First-principles data

Calculations on Ag4 Ba2 Ca2 F4 S3 Te1 (space group No. 107) with mBEEF (remark: doubtful: it includes the strain energy of another functional's geometry) yield an energy of formation of -2.14 eV/atom.
With MN12-L, we obtain for rock-salt VN (space group No. 225) a density of states within about 0.4 eV of the Fermi level of 0.820 states/eV per atom.
Calculations on the (11-20) Ag1 Au1 La1 Pd1 surface (space group No. 160) (6.9 Å film) with r2SCAN yield a surface energy of 1.04 J/m2.
As measured, undoped GeTe (R3m) has an optical gap of 0.8 eV (crystalline, approximate absorption edge, probably Burstein-shifted above the true gap). With HSE06, we obtain for Na substituting for Ge in α-GeTe (space group R3m) (1 in 16) a theoretical widest gap near the Fermi level of 0.840 eV and a theoretical gap between filled and empty levels of 0.000 eV.